1. clean Si(001)-2x1, one Ga in the nearest non-bonded like site of the top layer, reaction SiH4(g) → SiH3* + H* (dissociative adsorption) at the two atoms of one dimer (bare Si and bare Si), 2.36 nm² slab cell: rev-vdW-DF2//r2SCAN+rVV10 (remark: r2SCAN+rVV10 missed its lab check on barriers) Ea from the adsorbed state 0.40 eV, apparent activation energy (TS relative to the separated reactants) 0.01 eV, activation energy of the reverse reaction 2.06 eV, overall activation energy, largest rise from any state to a later one 0.40 eV
2. sinoite (disilicon dinitride oxide), V(N) defect, charge 0, spin 1/2, about C1 symmetry, nucleus: Si with 1 O at 1.62 Å and 3 N at 1.72 to 1.73 Å, 3.04 Å from the atom with the most spin: r2SCAN on HSE06 geometries (remark: a lower, rearranged state exists; the state is in doubt; the isotropic part lacks core polarization) ²⁹Si Fermi contact term -28.2 MHz, anisotropic ²⁹Si hyperfine constant b (A∥ = a + 2b) -1.85 MHz
3. β-Si3N4 (P63/m), Ge on N's site, on the N site with 3 Si neighbours at a mean 1.74 Å, net spin 1 μB at charge -2 and 0 μB at charge -3: HSE (remark: it has rearranged away from the named sites; one charge is never the lowest (negative U); such values missed their lab check) Franck–Condon relaxation energy in charge state -2 after a vertical transition from charge state -3 1.68 eV, Huang–Rhys S of the final charge state -2 after a vertical transition at the geometry of charge state -3 31, effective phonon frequency ħΩ for charge state -2 in the -2/-3 configuration coordinate diagram 49 meV, Franck–Condon relaxation energy in charge state -3 after a vertical transition from charge state -2 1.48 eV, Huang–Rhys S of the final charge state -3 after a vertical transition at the geometry of charge state -2 23, effective phonon frequency ħΩ for charge state -3 in the -2/-3 configuration coordinate diagram 60 meV
4. cubic C (carbon) (#227), Ni(C) defect, M_tot = 1 μ_B at q = +1, M_tot = 2 μ_B at q = 0: HSE (remark: the spin is unsure; such values missed their lab check) Franck–Condon relaxation energy in charge state +1 after a vertical transition from charge state 0 0.21 eV, Huang–Rhys S of the final charge state +1 after a vertical transition at the geometry of charge state 0 4.5, effective phonon frequency ħΩ for charge state +1 in the +1/0 configuration coordinate diagram 47 meV, Franck–Condon relaxation energy in charge state 0 after a vertical transition from charge state +1 0.21 eV, Huang–Rhys S of the final charge state 0 after a vertical transition at the geometry of charge state +1 4.3, effective phonon frequency ħΩ for charge state 0 in the +1/0 configuration coordinate diagram 48 meV
5. amorphous indium gallium zinc oxide with an atomic ratio of In:Ga:Zn = 1:2:1, O atom (bonded to 1 In, 1 Ga and 1 Zn; 3.70 Å from the defect) at an O vacancy (charge 0; the missing O was bonded to 3 In; nearest metals In at 1.8 Å, In at 2.0 Å, In at 2.6 Å, Ga at 3.4 Å and Ga at 4.0 Å): HSE06 on r2SCAN geometries (remark: such values missed their lab check; a learned potential made the glass; includes a lasting rearrangement of the glass) oxygen-17 quadrupolar coupling C_Q 5.07 MHz
6. transition state of the gas-phase reaction Si(CH3)2(N(CH3)2)2 + C6H5OH → Si(CH3)2(OC6H5)(N(CH3)2) + HN(CH3)2, singlet path; second reactant: a molecular model of a phenolic hydroxyl; surface modeled: an oxidised carbon mask, or a resist: ωB97X-D3(BJ) H-N distance (forming bond) 1.05 Å, Mayer bond order of the developing hydrogen–nitrogen bond 0.83
7. monoclinic SrIn4 (#12), r²SCAN geometry, b < c < a setting: r2SCAN with spin–orbit coupling + Boltzmann transport with a constant mean free path (remark: the same calculation in r2SCAN missed its lab check; the mean Hall coefficient's sign depends on the scattering that is assumed; so anisotropic that a polycrystal's value can lie far from the mean) ordinary Hall coefficient R0 in the weak-field limit at 295 K, averaged over directions (negative for electron-like carriers) -1.86 ×10⁻¹⁰ m³/C
8. an isolated pair of neutral Si and Br atoms, lowest electronic state found, head-on collision, by centre-of-mass energy: scalar-relativistic MP2 (remark: not checked against measurements) distance of closest approach at 1 eV 1.685 Å, distance of closest approach at 3 eV 1.621 Å, distance of closest approach at 10 eV 1.476 Å, distance of closest approach at 30 eV 1.272 Å, distance of closest approach at 100 eV 0.982 Å, distance of closest approach at 300 eV 0.722 Å
9. gas-phase reaction Cu(acac)2 + H2O → Cu(OH)(acac) + Hacac, acac: acetylacetonato: ωB97M-V//PBE0-D3(BJ) (remark: not checked against measurements) ΔH_rxn at 298 K 103.5 kJ mol⁻¹, Gibbs free energy change of the reaction at 298 K and 1 bar 86 kJ mol⁻¹, Gibbs free energy change of the reaction at 500 K and 1 bar 73 kJ mol⁻¹, Gibbs free energy change of the reaction at 700 K and 1 bar 60 kJ mol⁻¹
10. B-O hydrolysis step in acidic wet etching of B2O3 (modeled by the B(OH)2-OB(OH)2 cluster) with aqueous H3O⁺, 3 added explicit waters, c(etchant) = 1 mol/L, along the associative path: ωB97M-V/SMD//B3LYP-D4 (remark: this method missed its lab check; probably too high, as the hydronium must stay beside the bond) reactant-complex free energy at 25 °C, referenced to the free reactants 27.4 kJ mol⁻¹, G(TS1) − G(separated reactants) for B–O formation at 25 °C 62.3 kJ mol⁻¹, Gibbs free energy of the first intermediate (adduct) relative to the separated reactants at 25 °C 54.2 kJ mol⁻¹, free energy of the hydrogen-transfer transition state TS2 with respect to the isolated reactants at 25 °C 59.4 kJ mol⁻¹, Gibbs free energy of the second intermediate (adduct) relative to the separated reactants at 25 °C 59.1 kJ mol⁻¹, Gibbs energy of the third activated complex (breaking of the B-O bond and transfer of H) minus that of the separated reactants at 25 °C 62.2 kJ mol⁻¹
11. amorphous InGaZnO4 of low density (5.24 g/cm³), Zn atom (bonded to 3 O; 3.35 Å from the defect) at an O vacancy holding one H (charge -1; as H on metal; the missing O was bonded to 1 In, 1 Ga and 1 Zn; nearest metals Zn at 1.5 Å, Ga at 1.9 Å, In at 2.2 Å, Zn at 2.7 Å and In at 3.1 Å): LAK on r2SCAN geometries (remark: such values missed their lab check; a learned potential made the glass; metals trap two of the electrons, and in HSE06 such forms are almost never as stable as charge +1) nuclear quadrupole coupling constant C_Q of ⁶⁷Zn 46.7 MHz
12. amorphous ternary oxide containing indium and zinc in a mole ratio of 1 to 5, O atom (bonded to 1 In and 3 Zn; 3.07 Å from the defect) at interstitial H (charge +1; as a hydroxyl; nearest metals Zn at 2.4 Å, Zn at 2.4 Å, Zn at 2.6 Å, Zn at 2.7 Å and Zn at 2.7 Å): r²SCAN (remark: such values missed their lab check; a learned potential made the glass) oxygen-17 quadrupolar coupling C_Q -1.26 MHz, asymmetry parameter of the nuclear quadrupole interaction 0.57